Calculated properties

DD-PBE0 on HSE06 geometries run on α-alumina (space group R-3c), complex formed by a Ga-on-Al substitution and a Ge-on-Al substitution (Ga_Al–Ge_Al), spin-1/2 center with charge 0 and roughly C3 symmetry (remark: this charge is never the stable one) finished: net spin on all the Al atoms = 0.01 electrons, net spin on all the Ga atoms = 0.00 electrons, net spin on all the Ge atoms = 0.40 electrons, net spin on all the O atoms = 0.59 electrons
DFT-PBEsol run on cubic Y2O3 (space group Ia-3), Be on Y's site next to a vacancy of Y, in the lowest form on its migration path (remark: the pair may not be bound; a rival form or path lies close; not checked against measurements) finished: relaxation volume (charge -4, Fermi level at the valence band top) = 9.1 Å³, relaxation volume (charge -4, Fermi level at the conduction band bottom) = -7.3 Å³
r2SCAN molecular dynamics run on (110) surface of molybdenum, initially bare, with 3.6 hydrogen atoms added per square nanometer, recoil ejection of MoH from the surface, outward normal recoil on the MoH moiety as a whole, bridging ligands shared with neighbours included, surface coordination 10 Mo-Mo/2 H-Mo, Mo 1.07 Å down from the highest atom, 0.84 nm² surface cell, 0 K, 8.011 eV, one trajectory finished: gain in potential energy (at 13.99 fs) = 0.95 eV, gain in potential energy (at 27.19 fs) = 2.12 eV, gain in potential energy (at 42.59 fs) = 3.29 eV, gain in potential energy (at 62.39 fs) = 4.58 eV, gain in potential energy (at 82.19 fs) = 5.58 eV, gain in potential energy (at 108.59 fs) = 6.51 eV
DFT-HSE06 run on wurtzite gallium nitride (space group P6_3mc), complex formed by a F-on-N substitution and a Mn-on-Ga substitution (F_N–Mn_Ga), minimum-energy configuration at every charge state (remark: not checked against measurements) finished: change in formation energy at a hydrostatic volume change of -1.5% (charge +1, Fermi level at the valence band top) = 160 meV, change in formation energy at a hydrostatic volume change of +1.5% (charge +1, Fermi level at the valence band top) = -160 meV, change in formation energy at -2% biaxial strain in the (001) plane (charge +1, Fermi level at the valence band top) = 374 meV, change in formation energy at +2% biaxial strain in the (001) plane (charge +1, Fermi level at the valence band top) = -283 meV, change in formation energy at -1% strain under uniaxial stress along [100] in the most favourable orientation (charge +1, Fermi level at the valence band top) = 99 meV, change in formation energy at +1% strain under uniaxial stress along [100] in the most favourable orientation (charge +1, Fermi level at the valence band top) = -41 meV
HSE06-D3(BJ)//r2SCAN+rVV10 with a CCSD(T) cluster correction run on hydroxylated α-quartz SiO2(10-10) with 7.6 vicinal silanols nm⁻², etch step (*O)3SiF + HF(g) + HF(g) → (*O)2SiF2 + *OH + HF(g) (HF breaking the Si-O back bond, with a second HF as the proton's relay), cell area 1.31 nm² (remark: not checked against measurements; a better way to the gas may need less; the reference surface relaxed to a lower form) finished: desorption energy of the gaseous product = 0.22 eV
rev-vdW-DF2 run on reaction IrF6* → IrF5* + F* on Si-terminated IrSi(011) (axes b < a < c) precovered with 3.8 N(CH3)2 per nm², supercell area of 1.57 nm² (remark: the layer rearranges into a higher form than its reference, and a lower one may exist) finished: Ir-F distance in the transition state (breaking bond) = 2.59 Å, magnitude of the transition state's imaginary frequency (rigid slab) = 81 cm-1, net Bader charge on the adsorbate in the transition state = -2.29 e, zero-point correction to the forward barrier = 0.00 eV
r2SCAN+rVV10 run on Zr/1T-HfSe2 monolayer with one upper-face Se monovacancy (one Zr atom, no substrate), TS for passing through the sheet finished: height above the sheet's mid-plane = 0.04 Å, Bader charge of Zr = 1.48 e, shortest Zr-Se distance = 2.51 Å, shortest Zr-Hf distance = 3.03 Å, deformation energy of the sheet = 4.01 eV
DFT-r2SCAN run on an extra Co atom in amorphous Zr2Al2O7, charge +2, mean over cells (remark: a learned potential made the glass) finished: Bader charge of Co (at the transition state of migration) = 1.23 e, net spin moment (at the transition state of migration) = 3 μB, distance from Co to its nearest atom (at the transition state of migration) = 1.89 Å, strain energy of the glass (at the transition state of migration) = 3.27 eV
harmonic transition-state theory on r2SCAN+rVV10//rev-vdW-DF2 run on the reaction RuO(chd)* → Ru(chd)* + O* on Ru(10-15) precovered with 11.8 O per nm², 1.35 nm² cell, chd: 1,3-cyclohexadiene (remark: the same calculation in rev-vdW-DF2 missed its lab check on clean surfaces' barriers; the layer rearranges into a higher form than its reference, and a lower one may exist; an adsorbed state may be short-lived; the search may have missed a lower arrangement of the layer; may be too fast, as any rise to the separated fragments isn't counted) finished: log10 of the forward rate constant in s⁻¹ (200 °C) = 12.0, log10 of the forward rate constant in s⁻¹ (300 °C) = 12.2, log10 of the forward rate constant in s⁻¹ (400 °C) = 12.3
optB88-vdW on rev-vdW-DF2 geometries run on clean RuAl(110) surface, ordered monolayer of the thiol C12H26S (R-SH → RS* + ½ H2, R = dodecyl), 5.32 × 10¹⁴ molecules/cm², 2 per cell (remark: not checked against measurements; r2SCAN+rVV10's magnetism here may be an artefact) finished: reaction energy per molecule (from the uncoated surface and the gas, negative if favourable) = -3.28 eV
PBEsol on HSE06 geometries run on zinc-blende SiGe (space group F-43m), Cr on Si's site, an ordered alloy, charge 0, spin 1, about Td symmetry, nucleus: Ge with 3 Si at 2.39 Å and 1 Cr at 2.48 Å, 2.48 Å from the atom with the most spin, mean of 4 alike (remark: may be spin-contaminated; the isotropic part lacks core polarization) finished: isotropic ⁷³Ge hyperfine coupling a = 23.0 MHz, axial ⁷³Ge hyperfine coupling b (A∥ = a + 2b) = 2.75 MHz
rev-vdW-DF2 run on H(ads) on tetragonal WSi2(112) with Si termination and 5.6 I(ads) per nm² already present, supercell area of 1.24 nm² (remark: the surface itself rearranges; the layer has a lower arrangement that the search missed; may include a further rebuilding of the surface) finished: net Bader charge on the adsorbate = -0.28 e, work function change on adsorption = -0.04 eV, highest harmonic wavenumber of the adsorbate = 1841 cm-1
HSE06 at r2SCAN's lattice run on hafnon (hafnium silicate), complex formed by a F-on-O substitution and a Ti-on-Hf substitution (F_O–Ti_Hf), defect charge 0, Cs point symmetry finished: bond length F-Si (at the defect) = 1.642 Å
LAK on r2SCAN geometries run on AlN (P63mc) with C on 1.39% of the Al sites (6.7×10²⁰ cm⁻³), periodic array of neutral dopants, at the undoped r2SCAN lattice, site symmetry m, no spin-orbit coupling (remark: not checked against measurements; another form is close in energy, and other methods may prefer it) finished: calculated mean energy of the minority-spin C p level in the gap (above the valence band edge) = 5.20 eV, calculated bottom of the minority-spin C p level in the gap (above the valence band edge) = 5.09 eV, calculated top of the minority-spin C p level in the gap (above the valence band edge) = 5.23 eV, filling of the minority-spin C p level in the gap = 0.0 %, share on C of the minority-spin C p level in the gap = 48 %
DFT-r2SCAN run on amorphous oxide of In and Ga in the atomic ratio 1:1, O atom (bonded to 1 In and 2 Ga at 1.83 to 2.16 Å), melt-quench model no. 8, without defects (remark: such values missed their lab check; a learned potential made the glass) finished: quadrupole coupling C_Q of ¹⁷O = 5.19 MHz, field-gradient asymmetry η = 0.03
binary-encounter-Bethe (BEB) theory on G0W0 levels//ωB97X-D3(BJ) run on gaseous SnCl2(OMe2), name: dichloro(dimethyl ether)tin (remark: not checked against measurements) finished: total electron-impact ionization cross section at 70 eV = 19.2 Å², total electron-impact ionization cross section at 100 eV = 18.3 Å², total electron-impact ionization cross section at 200 eV = 14.1 Å², total electron-impact ionization cross section at 500 eV = 8.10 Å², total electron-impact ionization cross section at 1000 eV = 4.87 Å²
DFT-r2SCAN run on V2N (space group P-31m), In on N's site, the lowest of the inequivalent sites finished: Bader charge of In = -0.91 e, magnetic moment of In = 0 μB, relaxation volume = 18.3 Å³, shortest In-V distance = 2.35 Å
ωB97X-D3(BJ) run on oxygen-transfer redox reaction Pt(CH2CHCH2)2(g) + N2O(g) → PtO(CH2CHCH2)2(g) + N2(g) (remark: a species has a lower, rearranged form) finished: Pt-O distance (new bond in the first product) = 1.76 Å, Pt-O Mayer bond order (new bond in the first product) = 1.59, Hirshfeld charge on the Pt in the first product = 0.48 e
r2SCAN ΔSCF on r2SCAN+rVV10 geometries run on hydroxylated monoclinic HfO2(-111), with 2.3 terminal OH, 2.3 bridging OH and 2.3 H2O per nm², surface Hf atom (bonded to 6 O; 2.3 Å below the adsorbate-free surface's top heavy atom) beside intact adsorbed Hf(NEtMe)4, coverage 0.76 per nm² (remark: its lab check passed, but had no case like this; its calibration, in a metal, may not carry over; at best metastable, as a reacted form is lower; a bond of the surface opens; less sure for a transition metal in a compound) finished: core-level Hf 4f7/2 binding energy (from the vacuum level of the adsorbate-free surface, calibrated to one measured line) = 20.88 eV
PW6B95-D3(BJ)//ωB97X-D3(BJ) run on product complex of the gas-phase reaction Al(CH3CH(CH3)O)(CH3)2 + SiF(OSiH3)3 → Al(CH3CH(CH3)O)(CH3)F + Si(CH3)(OSiH3)3, singlet; second reactant: a molecular model of a fluoride; surface modeled: silica (remark: not checked against measurements) finished: enthalpy at 298 K relative to the separated reactants = -161.6 kJ/mol
DFT-HSE06 run on O at an interstitial site in amorphous In-Ga-Zn oxide (In:Ga:Zn = 1:2:1 at. ratio), averaged over sites (remark: a learned potential made the glass; not checked against measurements; it may sooner change its charge at most sites; a lower hop is often missed) finished: lowest single-hop barrier (charge 0, the O-O bond passes to another pair of O) = 1.55 eV
rev-vdW-DF2//r2SCAN+rVV10 run on Si(001)-(2×1):H surface with SB steps of the rebonded type, bare only at the reaction site, reaction SiH2CH3* + H* → SiH2* + CH4(g) (elimination from an adsorbed fragment; the group's CH3 leaves with the other site's H) at two neighbouring rebonded atoms at a step's foot (Si-SiH2CH3 and Si-H), 4.73 nm² supercell (remark: not checked against measurements) finished: reaction energy (to the separated products, at the best site found) = 0.88 eV
optB88-vdW//rev-vdW-DF2 run on reaction iPr-dad* → CH3CH(CH3)NCHCNCH(CH3)CH3* + H* on Co/Si-terminated CoSi2(110), iPr-dad: 1,4-diisopropyl-1,4-diazabutadiene (remark: not checked against measurements) finished: reaction energy (each species adsorbed separately) = -0.13 eV
DFT-r2SCAN run on amorphous oxide of Ga and Zn in the atomic ratio 1:2, Zn atom (bonded to 4 O; 3.48 Å from the defect) at an O vacancy with one H 2.6 Å away (charge -1; as H on metal; the missing O was bonded to 4 Zn; the metals nearest to the vacant site are Zn at 1.5 Å, Zn at 1.6 Å, Zn at 1.8 Å, Zn at 2.1 Å and Zn at 3.5 Å) (remark: not checked against measurements; a learned potential made the glass; metals trap two of the electrons, and in HSE06 such forms are almost never as stable as charge +1; without the cell's charged background, about 0.2 eV higher per unit of positive charge; with the core hole its sign may differ) finished: initial-state Zn 1s binding-energy shift (relative to its element's mean in the defect-free film) = -0.25 eV, initial-state Zn 1s binding-energy shift (relative to the same atom without the defect) = -0.15 eV